First-principles data

At the PBE+D3(BJ) level, ZnSn3O4 [P4mm] (at 6 GPa) shows a calculated band gap of 0.0 eV.

At the DFT-r2SCAN level, Pb3GeSn2 [P3m1] shows a calculated band gap of 0.0 eV.